DFT results

hexagonal Nb5N6 in P6_3/mcm, no. 193 | revTPSS | calculated band gap 0.0 eV
trigonal Zn7BaO8 in P3m1, no. 156 | HSE06 | calculated direct band gap 2.63 eV | calculated band gap including spin-orbit coupling 2.50 eV | crystallographic density D_x 5.68 g/cm3 | energy above the convex hull of competing phases 103 meV atom⁻¹
BaCuSb in P63/mmc, (11-24) surface | r2SCAN | surface energy 0.6 J/m2
(10-10)-oriented rhombohedral PtIrLa3 surface in R3, no. 146 | r2SCAN | surface energy 0.9 J/m2
monoclinic ZrHf3N in Cm, no. 8 | LDA | formation energy -0.9 eV/atom
monoclinic Sb2OSe2 in C2/m, no. 12 | HSE06+D3 | net spin moment 0.0 μ_B/atom
tetragonal Ag2BaO2 in I4_1/amd, no. 141 | HSEsol | calculated direct band gap 3.11 eV | calculated band gap including spin-orbit coupling 2.97 eV | crystallographic density D_x 7.11 g/cm3 | energy above the convex hull of competing phases 42 meV atom⁻¹
monoclinic Pb3Te2Br2 in C2/m, no. 12 | HSE06 | calculated band gap 1.6 eV
rhombohedral Au12Pd5Ba2 in R-3m, no. 166, O_{i} defect | r2SCAN | binding energy of a single interstitial O atom 0.70 eV | relaxation volume of one O interstitial 6.5 Å3 | change in the cell's net magnetic moment due to a single oxygen interstitial 0.00 μB
BaSi2-type barium digermanide | derived from HSE06, and from the study of doping limits (r2SCAN, against HSE06's band edges) | width of the Fermi-level window between the doping limits 1.86 eV
orthorhombic perovskite VScO3, ion: H, by: interstitial, directions: 3 | a learned potential (on structures that it relaxed and DFT didn't) | ML-potential 3D percolation barrier for interstitial H migration 0.87 eV
trigonal IrIn2O6 in P321, no. 150 | r2SCAN | atomic volume 12 Å³ per atom
monoclinic Sn2Ni2Ba in C2/m, no. 12 | r2SCAN | E_surf for the lowest-energy termination of the most easily formed face 0.47 J/m2 | electron work function for the energetically most favorable surface orientation and termination 1.97 eV
yttrium gallium garnet (YGG), Al_{i} defect | r2SCAN, against HSE06's band edges | min(E_T − E_V, E_C − E_T) for the deepest defect level 1.63 eV
cubic IrCr3N in Pm-3m, no. 221 | r2SCAN | formation energy -0.4 eV/atom
CdZnSi2P4 in I-4, Ag on Zn's site | r2SCAN, against HSE06's band edges | donor level below the CBM 1.91 eV | defect acceptor level above the valence band edge 0.69 eV | min(E_T − E_V, E_C − E_T) for the deepest defect level 0.69 eV | photon energy ħω_max at the maximum of the defect emission band 1.34 eV | classical capture barrier 4.60 eV
orthorhombic WTiSi in Pnma, no. 62 | r2SCAN | incompressibility 208 GPa
tetragonal ZnGeTeO6 in P4_2nm, no. 102 | r2SCAN | atomic volume 10 Å³ per atom
triclinic Zn3Mg8SrTe12 in P1, no. 1 | r2SCAN+rVV10 | incompressibility 39 GPa
rhombohedral PdCa4O6 in R-3c, no. 167 | DD-r2SCANH with spin-orbit coupling | excess of the smallest direct bandgap over the fundamental bandgap at the DD-r2SCANH level 0.00 eV
Er5S7 in C2/m | r2SCAN | formation energy -2.4 eV/atom
Ta3Te2 in I4/mmm | r2SCAN+rVV10 | crystallographic density D_x 11.83 g/cm3 | energy above the convex hull of competing phases 9 meV atom⁻¹ | cohesive energy 6.22 eV/atom | total density of states (TDOS) at E_F 0.46 per eV per atom
cubic Cu32C in Pm-3m, no. 221, ISPIN = 1 | r2SCAN | calculated band gap 0.0 eV
(1 1 0)-oriented tetragonal CdMgGe2P4 surface in I-4, no. 82 | r2SCAN+rVV10 | electron affinity (semilocal DFT) 3.80 eV | ionization potential (semilocal DFT) 5.52 eV
(1 1 0)-oriented tetragonal Hg3Zr5 surface in I4/mcm, no. 140 | r2SCAN | work function 3.9 eV
(1 1 0)-oriented orthorhombic FeW2B2 surface in Immm, no. 71 | r2SCAN | work function 4.6 eV
Ni7UO2(BO4)2(BO3)2 in Pnnm | r2SCAN+U (remark: the magnetic order is undecided) | largest atom-resolved magnetic moment 1.69 μB | saturation magnetic polarisation J_s 0.00 T | energy of the lowest non-ferromagnetic order relative to the ferromagnetic state -1 meV per magnetic atom
calcium-ferrite-type CaGa2O4 in Pnma | r2SCAN+rVV10 | net spin moment 0.0 μ_B/atom
Hf7TiO16 in P-1 | r2SCAN | atomic volume 11 Å³ per atom
monoclinic Mo8W56O in Cm, no. 8, ISPIN = 1 | r2SCAN | formation energy 0.0 eV/atom
orthorhombic IrLa3O7 in Cmcm, no. 63 | HSE06 | calculated band gap 1.4 eV
orthorhombic PdY2Tb in Pnma, no. 62 | r2SCAN (remark: 4f moments left out) | net spin moment 0.2 μ_B/atom